DFT results

| formula | symmetry | functional | net magnetization [μ_B/atom] |
|---|---|---|---|
| TaMoB<sub>2</sub> | Amm2, no. 38 | DFT-r2SCAN | 0.00 |
| La<sub>2</sub>CoSi | P2<sub>1</sub>/m, no. 11 | DFT-r2SCAN | 0.00 |
| CsVI3 | P63/mmc | r²SCAN+rVV10 | 0.00 |
| MgB<sub>4</sub> | Pnma, no. 62 | r²SCAN+rVV10 | 0.00 |
| ilmenite-type ZnTiO3 | R-3 | r²SCAN+U+rVV10 | 0.00 |
| ThSe<sub>2</sub>Br<sub>2</sub> | P-1, no. 2 | r²SCAN+rVV10 | 0.00 |
| MgAu<sub>2</sub>In<sub>2</sub> | Pmmn, no. 59 | DFT-r2SCAN | 0.00 |
| CuAsSe | Pbcn, no. 60 | DFT-r2SCAN | 0.00 |